First-principles data

formula; case; functional; remark; transition level above valence band of Si (+1/-1) [eV]
interstitial H near the interface of SiO2 on Si(001) (model 3); 0.5 Å into the amorphous SiO2 from interface 1, bonded to 1 Si at charge +1, bonded to 1 Si at charge -1; r²SCAN; "one site in one model; one charge is only metastable; the same calculation in HSE06 missed its lab check"; 1.03